Compound, Symmetry, Theory, Result
scandium bismuth selenide (Sc₄BiSe₃), "Fmmm, no. 69", hybrid DFT (HSE06), average DOS within approximately ±0.4 eV of the Fermi level 0.448 states/eV per atom
Fe3Co4Si, I4/mmm, DFT (PBEsol), average DOS within approximately ±0.4 eV of the Fermi level 0.885 states/eV per atom; spin polarisation near the Fermi level -52.77 %; maximum local spin moment 2.687 μB; energy relative to the ordered P4/mmm structure 14.47 meV/atom